{"compound": "Sn2CdZnMg2O8", "space_group": "Imm2, No. 44", "method": "DFT (PBEsol)", "formation enthalpy [eV per atom]": -1.92}
{"compound": "Sr2TiSnO6", "space_group": "I4/m", "method": "DFT (PBEsol)", "average electronic part of the relative permittivity": 4.991, "zero-frequency electronic refractive index (directional average)": 2.234}
{"compound": "Ti2Ta2CN3", "space_group": "P3m1, No. 156", "system": "on the lattice of Ta2W2CN3", "method": "DFT (PBEsol)", "near-Fermi-level density of states (DOS, window half-width ≈ 0.2 eV) [states/eV per atom]": 0.587, "spin polarization around the Fermi energy [%]": 12.08, "maximum local spin moment [Bohr magnetons]": 0.408}
{"compound": "Ni2Mg2Ca", "space_group": "I4/mmm, No. 139", "method": "r2SCAN meta-GGA", "near-Fermi-level density of states (DOS, window half-width ≈ 0.2 eV) [states/eV per atom]": 0.452, "intraband plasma frequency ω_p (isotropic average) [eV]": 4.592, "intraband plasma frequency ω_p (E ∥ ab) [eV]": 4.155, "c-axis Drude plasma frequency [eV]": 5.359, "orientationally averaged ρλ figure of merit [10⁻¹⁶ Ω m²]": 13.80, "basal-plane ρλ [10⁻¹⁶ Ω m²]": 17.96}